DFT results

1. Ta2WMo [P4/mmm]: DFT (r2SCAN) volume 16.7 Å³/atom
2. Li4MnNb2WO12 [P1]: r2SCAN+U volume 10.1 Å³/atom
3. AlTe [P-3m1]: r2SCAN+rVV10 volume 31.4 Å³/atom
4. Ta8Pt [Fmmm]: DFT (r2SCAN) volume 17.6 Å³/atom